Simulation summary

rSCAN run on iron arsenic sulfide (P2₁/c, No. 14), under +2.25% shear between [100] and [010] finished: CBM effective mass = 2.89 m_0
HSE06@PBE run on Ca1 Cl6 Pb1 Sn1 (P312, No. 149) finished: computed E_g^dir = 3.743 eV
GFN1-xTB (tight binding) run on Al3 As3 Ga1 Sb1 (Cm, No. 8), under +1.5% shear between [001] and [010] finished: elastic strain energy = 0.221 meV atom⁻¹, shear stress = 0.318 GPa
PBE+D3(BJ) run on Mg1 O4 Zn3 (Amm2, No. 38), (010) in-plane biaxial strain of -1.2% finished: CBM effective mass = 0.23 m_0
r2SCAN run on Cu2 Mn1 Sn1 (Cmcm, No. 63) finished: net magnetic moment μ = 1.0 μB/atom [lab value: Cu2 Mn1 Sn1 (Fm-3m): saturation moment per atom = 1.02 μB (printed as average moment per Mn atom)]
PBEsol+D3(BJ) run on CaZn2P2 (P-3m1), -3% uniaxial strain along [0001] finished: elastic strain energy = 6.715 meV atom⁻¹, uniaxial tensile stress (negative in compression) = -3.836 GPa
PBE+D4 run on In2Ga2SSe3 (P3m1) (remark: doubtful: the cell isn't fully relaxed) finished: enthalpy of formation = -0.5 eV per atom
PBE run on Al7 As3 P4 (R3m, No. 160) finished: mean atomic volume = 22 Å³ per atom
PBEsol run on SnSi3O8 (Fmm2) finished: frequency of the lowest Γ-point optical mode (negative values denote imaginary frequencies) = -127.3 cm^-1, ε_∞ (isotropic average) = 2.140, long-wavelength index of refraction (isotropic average) = 1.463
PBEsol run on Au2 Bi1 Sb1 (P4/mmm, No. 123) finished: computed band gap = 0.0 eV
PBE run on Ca2ZrTiO6 (I4/m) finished: enthalpy of formation = -3.2 eV per atom
HSE06 run on yttrium orthoferrite (R-3, No. 148) finished: net magnetic moment μ = 0.0 μB/atom